First-principles data

According to r2SCAN with HSE06 band edges, H at an interstitial site (H(i)) in tetragonal KNaLaNbO5 (P4/nmm, tetragonal) (growth conditions giving the lowest defect formation energy) has a formation energy with Fermi level at valence band top (charge +1) of -1.93 eV and a formation energy with Fermi level at valence band top (charge -1) of 4.69 eV.